YO2 (No. 141) / HSE12s / theoretical band gap 0.00 eV